First-principles data

corundum (Al2O3), Si_Al-Hf_Al associate, charge 0, atom: O with 1 Si at 1.72 Å and 3 Al at 1.89 to 2.13 Å, 1.7 Å from the defect by PBEsol ΔSCF on r2SCAN geometries (remark: such values missed their lab check) → E_B(O 1s) − E_B(O 1s, perfect crystal) 0.53 eV
amorphous In-Ga-Zn oxide (In:Ga:Zn = 10:1:1), O atom (bonded to 3 In; 3.08 Å from the defect) at an O vacancy (charge 0; the missing O was bonded to 2 In and 1 Ga; nearest metals In at 1.7 Å, Ga at 1.8 Å, In at 2.6 Å, Zn at 3.7 Å and Ga at 3.8 Å) by HSE06 on r2SCAN geometries (remark: such values missed their lab check; a learned potential made the glass) → NQCC C_Q for ¹⁷O 5.77 MHz
hydroxylated (101) face of α-cristobalite SiO2 with 4.9 OH nm⁻² present as single silanols, band of the O-H stretch of hydrogen-bonded OH bonded to Si (mixed with the O-H stretch of hydrogen-bonded OH bonded to Hf and Si; one mode per cell) at the reacting site after the step O-HfI3* + H2O → O-HfI2(OH)* + HI (earlier: HfI4 binds at O-H and loses I as HI), 1.6 nm² surface cell by r2SCAN+rVV10 (remark: the product may have lower forms) → average bond length for the stretching mode 0.976 Å, Cartesian interatomic force constant along the bond 42.3 eV/Å², contribution of the assigned motion to the band 72 %, H···O hydrogen bond distance 1.81 Å
clean m-HfO2(001), C atom (bonded to 3 H and Al; C-Al 1.95 Å) of intact adsorbed AlMe3, surface coverage 0.95 nm⁻² by PBEsol ΔSCF on r2SCAN+rVV10 geometries (remark: its lab check passed, but had no case like this; the surface is metastable, as it has a lower form; at best metastable, as a reacted form is lower) → C 1s BE (vs. E_vac of the adsorbate-free surface, one-point calibration to experiment) 288.53 eV
rutile TiO2 (space group P42/mnm), Fe on Ti's site, net spin 4 μB at charge 0 and 5 μB at charge -1 by r²SCAN (remark: depends on the cell's size; the host also self-traps holes; such energies were too low in their lab check) → vertical optical transition energy for hole ionization at q = 0 1.73 eV
hexagonal Al-W compound Al5W (space group P6322, #182), rearranged defect that started as C on the W site by PBEsol + defect scattering theory (remark: not checked against measurements; only the initial slope, as a whole at.% may add far less; a host atom left its site as it relaxed) → direction-averaged residual resistivity per atomic percent in the dilute limit 91.2 μΩ cm per at.%
monoclinic ordered In0.125Al0.875N (space group Cm, #8), Au_i, ordered alloy by HSE → r_min(Au–N), charge state q = +1 1.99 Å, r_min(Au–N), charge state q = -1 2.06 Å
4H-SiC, V_Si-C_Si associate, energetically preferred configuration in each charge state by HSE (remark: the spin is unsure; not checked against measurements) → change in defect formation energy at -1.5% volumetric strain under hydrostatic deformation, charge state 0 -156 meV, change in defect formation energy at +1.5% volumetric strain under hydrostatic deformation, charge state 0 136 meV, ΔE_form (-2% biaxial strain, (001) plane, q = 0) -475 meV, ΔE_form (+2% biaxial strain, (001) plane, q = 0) 264 meV, change in defect formation energy at -1% strain under uniaxial stress along [100] for charge state 0, most favorable orientation -93 meV, change in defect formation energy at +1% strain under uniaxial stress along [100] for charge state 0, most favorable orientation 45 meV
P-decorated Σ9 (114)[1-10] symmetric tilt grain boundary in fcc Ir, sitting substitutionally on Ir positions, solute excess counted as 0.8 solute atoms per nm² by PBEsol+SOC + Landauer transport (remark: the same calculation in r2SCAN missed its lab check on pure metals' clean boundaries; a lower structure may exist; may not be converged) → excess specific resistance relative to the clean boundary 0.012 fΩ m², area-normalized resistance 0.597 fΩ m², average electron reflection coefficient 53.7 %, Landauer–Büttiker conductance per unit area 0.9001 ×10¹⁵ S/m²
interstitial H near the interface of SiO2 on relaxed Si0.25Ge0.75(001), 1.0 Å from interface 2 on the a-SiO2 side, q = +1: 1 Ge + 1 Si neighbours, q = -1: 1 Si neighbours by HISS (remark: one site in one model; its depth differs with its charge; the same calculation in HSE06 missed its lab check) → defect transition level (+1/-1) above E_V of Si0.25Ge0.75 0.72 eV
non-crystalline InGaZnO4 formed by cooling at 3 kelvin per picosecond, Zn atom (with a share of the trapped electrons; neighbours O at 1.96, 2.21 and 2.31 Å; nearest metal Zn at 2.53 Å; 1.57 Å from the defect) at an O vacancy with one H 3.4 Å away (charge -1; as H on metal; the missing O was bonded to 2 Ga and 2 Zn; the metals nearest to the vacant site are Zn at 1.3 Å, Zn at 1.6 Å, Ga at 2.3 Å, In at 2.8 Å and Ga at 3.2 Å) by r²SCAN (remark: a learned potential made the glass; it may ionize in a larger cell; metals trap two of the electrons, and in HSE06 such forms are almost never as stable as charge +1) → change in s-orbital occupation in the atomic sphere relative to the same atom in the defect-free structure 0.07
monoclinic ZrO2, As_O, oxygen site having 3 zirconium neighbours, mean distance 2.09 Å, excess of spin-up over spin-down worth 0 μB at charge +5 and 1 μB at charge +4, charge +4 relaxed to a metastable form by DD-r2SCAN (remark: it has rearranged away from the named sites; one charge is never the lowest (negative U)) → trap level E_t − E_v (+5/+4) 3.39 eV, trap depth E_c − E_t (+5/+4) 2.62 eV
BCl3 adsorbed on fluorinated wurtzite ZnO(0001), with 5.6 bridging F per nm², coverage 0.92 per nm², intact by r2SCAN+rVV10 (remark: not checked against measurements; the slab has an unscreened polarization field; a bond of the surface opens) → electronic adsorption energy ΔE_ads, exothermic negative -2.30 eV
monoclinic Ga$_{2}$O$_{3}$, Tc substitutional on Ga, charge +3, spin 1/2, on the Ga site with 4 O at a mean 1.84 Å, about Cs symmetry, nucleus: O with 1 Tc at 1.76 Å and 2 Ga at 1.97 to 2.23 Å, 1.76 Å from the atom with the most spin, mean of 2 alike by r2SCAN on HSE06 geometries → oxygen-17 quadrupole coupling constant (QCC) -3.40 MHz, Voronoi spin population of the atom 0.071 electrons
amorphous In-Ga-O with In:Ga = 1:5, O atom (bonded to 3 Ga; 2.76 Å from the defect) at an O vacancy holding one H (charge -1; as H on metal; the missing O was bonded to 3 Ga; nearest metals Ga at 1.8 Å, Ga at 1.8 Å, Ga at 2.6 Å, Ga at 3.4 Å and Ga at 3.5 Å) by HSE06 on r2SCAN geometries (remark: such values missed their lab check; a learned potential made the glass; metals trap two of the electrons, and in HSE06 such forms are almost never as stable as charge +1; includes a lasting rearrangement of the glass) → NQCC C_Q for ¹⁷O 5.80 MHz
W(110) without adsorbates, one impact of a neutral 25 eV Ne atom, incidence: normal, impact parameters: 0.87 Å (first-layer W) and 0.84 Å (W, 2.1 Å deep), slab temperature: 0 K, depth origin: topmost host atom, positive downward by r2SCAN molecular dynamics (remark: one trajectory, not a mean) → total kinetic energy of the slab atoms after 107.9 fs 1.81 eV, total kinetic energy of the slab atoms after 233.9 fs 2.40 eV